DFT results

| crystal | system | functional | remark | energy relative to the bulk rutile (P42/mnm) phase [meV per cation] |
|---|---|---|---|---|
| a free-standing (001) film of 16 cation layers cut from rutile (P42/mnm) TiO2 | bare | r2SCAN+rVV10 | not checked against measurements; these methods wrongly put other TiO2 phases below rutile | 280.4 |